1. Ti₉In₃H₂ (R3̄m, No. 166): r²SCAN net moment 0.0 μB/atom
2. CaZnNCl (Cmcm, No. 63), temperature: 300: Boltzmann equation in PET-MAD, on a structure that the potential relaxed and DFT didn't mean lattice thermal conductivity at 300 K by the Boltzmann equation in a learned potential 7.11 W/(m K), lattice thermal conductivity in its best direction at 300 K by the Boltzmann equation in a learned potential 10.99 W/(m K), lattice thermal conductivity in its worst direction at 300 K by the Boltzmann equation in a learned potential 3.66 W/(m K), ratio of the best direction's lattice thermal conductivity to the worst's at 300 K by the Boltzmann equation in a learned potential 3.00, mean lattice thermal conductivity with one isotope of each element at 300 K by the Boltzmann equation in a learned potential 7.54 W/(m K), mean width of the phonons, as a share of their frequency, at 300 K by the Boltzmann equation in a learned potential 1.6 %
3. Mo₂Zn₉Al₃ (P3̄m1, No. 164): PBEsol, at 300 K with vibrations volume at 300 K with vibrations by PBEsol 15.83 Å³ per atom
4. LiTlHPO₃ (C2, No. 5): r2SCAN+rVV10 net moment 0.0 μB/atom